PBEsol on r²SCAN+rVV10 geometries predicts that a free-standing (001) film of 6 cation layers cut from polar orthorhombic (Pca21) ZrO2 (polar axis c, 1×2 cell, with 2 × (OH⁻ added on the positive face and H⁺ added on the negative face), doped with 1 Mg for Zr and 1 O vacancy per 53 Å² cell, dopants in the outermost cation layer at the polarization's negative face) (remark: not checked against measurements) has a solution energy (taking up rock-salt MgO and giving off monoclinic ZrO2) of -0.155 eV per Mg.
r²SCAN on r²SCAN+rVV10 geometries gives an isolated slab with 6 metal-atom layers built from bulk P21/c Hf$_{0.5}$Zr$_{0.5}$O$_2$ in the ($\bar{1}$11) orientation (Hf and Zr in alternate planes, bare, doped with 1 Mg for Hf and 1 O vacancy per 44 Å² cell, dopants in the second cation layer) (remark: not checked against measurements; includes a move of the O vacancy to the surface) a solution energy (taking up rock-salt MgO and giving off monoclinic HfO2) of 1.338 eV per Mg and a change on doping in the vacuum-level step (face near the dopants minus far face) of -0.70 eV.
r²SCAN+rVV10 gives a freestanding (100)-oriented HfO$_2$ thin film 6 cation layers thick, cut from the ferroelectric orthorhombic Pca2_1 phase (polar axis c, 1×2 cell, bare, doped with 1 Mg for Hf and 1 O vacancy per 51 Å² cell, dopants in the second cation layer) (remark: not checked against measurements) a solution energy (taking up rock-salt MgO and giving off monoclinic HfO2) of 1.063 eV per Mg and a change on doping in the vacuum-level step (face near the dopants minus far face) of 0.21 eV.